PET-MAD-S 1.6+D3(BJ) (machine-learned potential) predicts that C$_{12}$H$_4$P$_2$Se$_2$ [#2] has a volume of 14 Å³/atom.
HSE06 hybrid DFT predicts that Nb$_{10}$Mo [#12] (at p = 4 GPa) has a volume of 17 Å³/atom.